{"compound": "Y₂Cu₂Sn", "space_group": "P2/m, monoclinic", "method": "PBEsol", "V/N [Å³/atom]": 21}
{"compound": "NbVB8", "space_group": "C2/m", "method": "r2SCAN", "min. V–1NN distance [angstrom]": 2.163, "distance from V to its farthest first-shell neighbor [angstrom]": 2.322}
{"compound": "Cu₂ZrTe₃", "space_group": "C2/m, monoclinic", "method": "PBEsol", "remark": "without LO-TO splitting", "highest Γ-point phonon frequency [cm-1]": 239}
{"compound": "Si3C", "space_group": "P63mc", "method": "HISS", "calculated energy band gap [eV]": 0.0}